Computed values

r²SCAN with HSE06 band edges run on Nb3Sb2Te5 in I-43m, Br on Te's site, site 12d at 0.25 0.5 0, in the growth that favours it most finished: formation energy for EF in the middle of the band gap = 1.10 eV